Simulation summary

| Compound | Space group | System | Theory | Remark | Result |
|---|---|---|---|---|---|
| tetragonal Zr2N | P4_2/mnm | neutral vacant N site (Va_N), 24-atom simulation cell | GGA-PBE | doubtful: the average over energy may be far from the value at the Fermi level itself, and can even change the other way | density of states within about 0.4 eV of the Fermi energy 0.622 states/eV per atom |
| Zn2CdHg3Te6 | Cm | (010) surface, 13.4 Å film | GGA-PBEsol | - | valence band maximum below the vacuum level 5.11 eV |
| orthorhombic perovskite BaTiO3 | - | Nb dopant on a Ti site (Nb_Ti), +0.5% (001) epitaxial strain, dopant fraction 1/6 | GGA-PBE | doubtful | energy of substitution 1.18 eV |
| Ga2AsBi | P3m1 | - | LDA | doubtful | elastic tensor component C44 23.42 GPa; Poisson's ratio (Voigt–Reuss–Hill average) 0.330; longitudinal sound velocity v_l (polycrystalline) 3.538 km/s; speed of sound (shear waves, polycrystal) 1.784 km/s; elastic-constant Debye temperature T_D 199.1 K |
| CdZn5O6 | P3m1 | Cu substituting for Zn (site 1 of 5), 1 in 15 | GGA-PBE | - | energy of substitution 2.53 eV |
| trigonal NbWSe4 | P-3m1 | Ta dopant on a W site (Ta_W), 1/6 substitution | r2SCAN+rVV10 | - | lattice parameter along the a axis 3.394 Å; cell length c 26.05 Å; avg. dopant–NN distance (6 neighbors) 2.585 Å; volumetric strain based on volume per atom 0.712 % |
| trigonal Cd2ZnTe3 | P3m1 | (11-20) facet, 9.1-Å-thick slab | AM05 | - | EA 3.67 eV |
| orthorhombic ordered LiInTa1.5Nb0.5N4 | C222 | - | SevenNet-0 (machine-learned potential) | - | volume 11.0 Å³/atom |